Simulation summary

GGA-PBEsol gives Fe3Mn3HfGe6 (space group No. 3) (-1% uniaxial deformation along [100]) an atomic volume of 13 Å³/atom.